m-hafnia, Fe on the Hf site (FeHf), charge +1, spin 5/2, about C1 symmetry, nucleus: O with 1 Fe at 2.21 Å and 2 Hf at 2.21 to 2.25 Å, 2.21 Å from the atom with the most spin | HSE06 | l = 1 component of the spin population in the atom's PAW sphere 0.747 electrons